First-principles data

Calculations on an O atom (neighbours In at 2.03 Å (which has 7 O), In at 2.07 Å (6 O), In at 2.07 Å (6 O)) in amorphous indium gallium zinc oxide with an atomic ratio of In:Ga:Zn = 3:2:1 (undefected host, quenched structure no. 4, broadening width 1 eV, energies corrected to reproduce the experimental peak in ZnO) with LAK with a full core hole on r²SCAN geometries (remark: not checked against measurements; a learned potential made the glass) yield an O K-edge σ_abs at peak 1 of 3 of 0.95 Mb, a maximum cross-section σ_max of O K-edge absorption peak 2 of 3 of 0.87 Mb and an O K-edge NEXAFS cross section at the 3rd of 3 maxima of 0.36 Mb.

Calculations on the reaction O-H* + Ga(tBu)3 → O-Ga(tBu)2* + isobutane (first ligand exchange) on hydroxylated β-Ga2O3(010), with 5.8 terminal OH and 5.8 bridging OH per nm² (1.37 nm² cell) with r²SCAN+rVV10 (remark: this method missed its lab check on barriers; a lower path may exist) yield an energy barrier measured from the adsorbed state of 0.98 eV, an E_TS − E(separated reactants) of -0.22 eV, a reverse barrier from the adsorbed products of 2.35 eV and an effective energy barrier including the desorption step (largest climb from any state to any later state) of 0.98 eV.

With HISS, we obtain for Fe on Ga's site next to In on Ga's site in wurtzite GaN in P63mc (net spin 5 μB at charge 0 and 4 μB at charge -1, in a metastable form at charge -1) (remark: this method missed its lab check) a trap level E_t − E_v (0/-) of 2.79 eV and a trap depth E_c − E_t (0/-) of 1.27 eV.

With rev-vdW-DF2, we obtain for an ordered monolayer of the carboxylic acid C12H24O2 (R-COOH → RCOO* + ½ H2, R = undecyl) on clean RuAl(110) surface (surface density 5.32 molecules per nm², 2 in each cell) (remark: this kind of calculation missed its lab check; r2SCAN+rVV10's magnetism here may be an artefact; such changes were mostly too negative) a ΔΦ of -1.53 eV.